{"formula": "IGZO", "sg": "P2/m", "case": "Tc incorporated on the Ga sublattice, Ga and Zn ordered in rows, charge +3, spin 1/2, about Cs symmetry, nucleus: Ga with 5 O at 1.84 to 2.09 Å, 3.44 Å from the atom with the most spin, mean of 2 alike", "xc": "PBEsol on HSE06 geometries", "nuclear quadrupole coupling constant (NQCC) of gallium-69 [MHz]": 42.2, "spin-up minus spin-down electron count in the atom's Voronoi cell [electrons]": 0.001}
{"formula": "wurtzite GaN", "sg": "P63mc", "case": "vacancy of Ga next to a vacancy of N, charge +3, spin 3/2, about Cs symmetry, nucleus: Ga with 4 N at 1.94 to 1.95 Å, 3.51 Å from the atom with the most spin, mean of 2 alike", "xc": "hybrid DFT (HSE06)", "remark": "a state with opposed spins is lower; the ground state is unsure; the sign means little, as η is near 1", "nuclear quadrupole coupling constant (NQCC) of gallium-69 [MHz]": 2.26, "quadrupole asymmetry parameter": 0.90}